Calculated properties

| Formula | System | Theory | Bader atomic charge of the reacting cobalt atom in the transition-state structure [e] | Bader atomic charge of the reacting chlorine atom in the transition-state structure [e] | Bader atomic charge of the reacting hydrogen atom in the transition-state structure [e] |
|---|---|---|---|---|---|
| (101̄4) CoCl₂ surface | ligand transfer Cl* + CF3COOH → CF3COO* + HCl, which hands CF3COO to a top Co atom (originally bonded to 5 Cl), 1.49 nm² surface cell | r2SCAN+rVV10 | 1.27 | -0.43 | 0.43 |